{"formula": "Fr₃KPt₂BiSb₃ (010)", "sg": "No. 31", "xc": "r2SCAN+rVV10", "ionization potential (IP) [eV]": 2.35}
{"formula": "CuVO2", "sg": "R-3m", "case": "(01-12) surface", "xc": "r²SCAN", "ionization potential (IP) [eV]": 3.94}
{"formula": "BiCr₂O₅ (111̄)", "sg": "No. 14", "xc": "r²SCAN", "ionization potential (IP) [eV]": 4.68}
{"formula": "CaMg₂P₂ (011̄1)", "sg": "No. 164", "xc": "r²SCAN", "ionization potential (IP) [eV]": 4.00}
{"formula": "MnO (manganese(II) oxide)", "sg": "No. 136", "case": "(100)-oriented surface", "xc": "r²SCAN", "ionization potential (IP) [eV]": 4.37}
{"formula": "ZnZrN₂ (100)", "sg": "No. 33", "xc": "r²SCAN", "ionization potential (IP) [eV]": 3.79}
{"formula": "Cs2LaF5", "sg": "Pnma", "case": "(101) surface", "xc": "r²SCAN", "ionization potential (IP) [eV]": 7.02}
{"formula": "SnS₆ (001)", "sg": "No. 2", "xc": "r2SCAN+rVV10", "ionization potential (IP) [eV]": 6.27}
{"formula": "K₂CuP (100)", "sg": "No. 63", "xc": "r2SCAN+rVV10", "ionization potential (IP) [eV]": 1.55}
{"formula": "B2 strontium oxide (221)", "xc": "r²SCAN", "ionization potential (IP) [eV]": 2.70}
{"formula": "CaF₂ (calcium fluoride)", "sg": "No. 136", "case": "(110)-oriented surface", "xc": "r²SCAN", "ionization potential (IP) [eV]": 8.54, "lab value": "CaF2 (Fm-3m): ionisation energy = 11.96 eV (printed as work function, Fermi energy plus half the gap)"}
{"formula": "La2MoO6", "sg": "I-42m", "case": "(103) surface", "xc": "r²SCAN", "ionization potential (IP) [eV]": 6.65}
{"formula": "Li3HTeO5", "sg": "P-1", "case": "(100) surface", "xc": "r²SCAN", "ionization potential (IP) [eV]": 6.87}
{"formula": "ErScO3", "sg": "Pnma", "case": "(121) surface", "xc": "r²SCAN", "remark": "4f levels left out", "ionization potential (IP) [eV]": 6.29}
{"formula": "MgSnN2", "sg": "R-3m", "case": "(10-14) surface", "xc": "r²SCAN", "ionization potential (IP) [eV]": 4.66}
{"formula": "TaNb₂N₅ (110)", "sg": "No. 63", "xc": "r²SCAN", "ionization potential (IP) [eV]": 5.78}
{"formula": "CdMnO₃ (101̄4)", "sg": "No. 167", "xc": "r2SCAN+U", "ionization potential (IP) [eV]": 6.56}
{"formula": "CaFeSn(PO₄)₃ (112̄0)", "sg": "No. 161", "xc": "r2SCAN+U", "ionization potential (IP) [eV]": 8.49}
{"formula": "NaPF₆ (sodium hexafluorophosphate)", "sg": "No. 225", "case": "(100)-oriented surface", "xc": "r²SCAN", "ionization potential (IP) [eV]": 9.84}
{"formula": "Cu₃Ti₂TaO₈ (001)", "sg": "No. 5", "xc": "r²SCAN", "ionization potential (IP) [eV]": 4.74}
{"formula": "P₃N₅ (triphosphorus pentanitride)", "sg": "No. 58", "case": "(110)-oriented surface", "xc": "r²SCAN", "ionization potential (IP) [eV]": 6.84}
{"formula": "Si₂B₁₁P (010)", "sg": "No. 8", "xc": "r²SCAN", "ionization potential (IP) [eV]": 4.92}
{"formula": "Pt2ThO4", "sg": "I41/a", "case": "(211) surface", "xc": "r²SCAN", "ionization potential (IP) [eV]": 4.35}
{"formula": "K₂Na₂VMo₃O₁₂ (010)", "sg": "No. 9", "xc": "r²SCAN", "ionization potential (IP) [eV]": 2.53}
{"formula": "FeGa₂Ge (100)", "sg": "No. 102", "case": "non-spin-polarized", "xc": "r²SCAN", "ionization potential (IP) [eV]": 4.37}
{"formula": "GaSnSb", "sg": "P63mc", "case": "(11-20) surface", "xc": "r2SCAN+rVV10", "ionization potential (IP) [eV]": 4.67}
{"formula": "KScTe₂ (101̄4)", "sg": "No. 166", "xc": "r2SCAN+rVV10", "ionization potential (IP) [eV]": 4.61}
{"formula": "Cs₃LiGe₄ (001)", "sg": "No. 62", "xc": "r²SCAN", "ionization potential (IP) [eV]": 1.81}
{"formula": "alpha-arsenic tritelluride (100)", "xc": "r2SCAN+rVV10", "ionization potential (IP) [eV]": 4.88}
{"formula": "RbAu (rubidium auride)", "sg": "No. 63", "case": "(010)-oriented surface", "xc": "r²SCAN", "ionization potential (IP) [eV]": 2.26}
{"formula": "PrH₃ (praseodymium trihydride)", "sg": "No. 59", "case": "(011)-oriented surface", "xc": "r²SCAN", "remark": "4f levels left out", "ionization potential (IP) [eV]": 4.34}
{"formula": "RbCuHfS₃ (010)", "sg": "No. 63", "xc": "r²SCAN", "ionization potential (IP) [eV]": 1.66}